First-principles data

Formula & Space group & Theory & VRH shear modulus G [GPa] & VRH-averaged elastic modulus E [GPa] & C11 [GPa] & C12 [GPa] & C13 [GPa] & C33 [GPa] \\
\hline
BaIn2SnO6 & R3 & SevenNet-l3i5 (machine-learned potential) & 45.38 & 120.4 & 199.7 & 96.71 & 70.64 & 173.8 \\
Cs2MoOF5 & I4mm & PBEsol0 & 5.60 & 14.93 & 23.61 & 11.31 & 10.91 & 20.67 \\